Simulation summary

formula & space group & system & functional & remark & result \\
\hline
ordered Mg$_{0.4}$Zn$_{0.6}$O & R3m, No. 160 & Mn$_{\mathrm{Zn}}$ (site 3 of 3), 11.1% Mn doping & PBE+U & - & net spin magnetic moment per cell 5 μB; largest local spin magnetic moment μ$_{spin}$ 4.601 μB \\
Zn$_{3}$S$_{2}$Se & R3, No. 146 & Ga$_{\mathrm{Zn}}$ (site 2 of 4), 1/12 substitution & RPBE & doubtful & net spin magnetic moment per cell 0.333 μB; largest local spin magnetic moment μ$_{spin}$ 0.081 μB \\
ordered GaTe$_{0.5}$Se$_{0.5}$ & P3m1, No. 156 & V$_{\mathrm{Ga}}^{0}$ (site 1 of 8), calculated in a cell of 48 atoms & PBE+D3(BJ) & doubtful: the moment doesn't fit the electron count, so bands are partly filled on this k-mesh & net spin magnetic moment per cell 0.555 μB; largest local spin magnetic moment μ$_{spin}$ 0.035 μB \\
marcasite FeS2 & Pnnm & Bi substituting for S, under +2% of biaxial strain in the (001) plane, 1 in 16 & DFT (PBE) & doubtful: the moment doesn't fit the electron count, so bands are partly filled on this k-mesh & net spin magnetic moment per cell 0.842 μB; largest local spin magnetic moment μ$_{spin}$ 0.242 μB \\
silver monoiodide & I$\bar{4}$m2, No. 119 & Se$_{\mathrm{I}}$, +3% biaxial strain in the (001) plane, 1/16 doping & revPBE & doubtful & net spin magnetic moment per cell 0.001 μB; largest local spin magnetic moment μ$_{spin}$ 0.000 μB \\
ordered Ta$_{1.5}$Nb$_{0.5}$O$_{5}$ & Pm, No. 6 & N$_{\mathrm{O}}$ (site 8 of 10), 5% N doping & DFT-LDA & - & net spin magnetic moment per cell 1 μB; largest local spin magnetic moment μ$_{spin}$ 0.650 μB \\
wurtzite aluminium nitride & - & V$_{\mathrm{Al}}^{0}$, calculated in a cell of 36 atoms & DFT (PBE) & doubtful & net spin magnetic moment per cell 3.001 μB \\
GaAlO$_{3}$ & R32, No. 155 & F$_{\mathrm{O}}$ (site 2 of 2), 16.7% F doping & mBJ & - & net spin magnetic moment per cell 1 μB; largest local spin magnetic moment μ$_{spin}$ 0.516 μB \\